DFT results

formula & space group & method & enthalpy of formation [eV atom⁻¹] \\
\hline
In$_{3}$Ga$_{2}$AlSb$_{6}$ & No. 25 & r2SCAN meta-GGA & -0.2 \\
Zn$_{5}$AgSi & No. 123 & MS-PBEl & 0.1 \\